First-principles data

4H-copper (under uniaxial strain of +1.5% in the [11-20] direction, other dimensions fixed) was studied in GFN1-xTB (tight binding), where its lowest optical phonon at the zone centre (negative if imaginary) equals 46.45 cm⁻¹. Bi2AlSc (R-3m, rhombohedral) was studied in PBE, where its lowest optical phonon at the zone centre (negative if imaginary) equals 63.15 cm⁻¹.